silicon (100)-(2×1) with each dimer atom bonded to one chlorine, after 3.4 per nm² of the chlorine is replaced by fluorine, one impact of a neutral 25 eV Ar atom, normal incidence, aimed 0.1 Å from the highest Si atom, on a line passing 0.58 Å from an F 1.5 Å above the top and 0.10 Å from an Si at the top, slab at 0 K | r2SCAN molecular dynamics (remark: one trajectory, not a mean) | largest depth attained by Ar along the inward normal from the uppermost host atom (negative above it): -0.79 Å | minimum projectile–Cl distance along the trajectory: 2.55 Å | minimum projectile–F distance along the trajectory: 1.58 Å | minimum projectile–Si distance along the trajectory: 2.31 Å | largest recoil energy imparted to any one silicon atom of the target: 7.01 eV | largest recoil energy imparted to any one chlorine atom of the target: 1.45 eV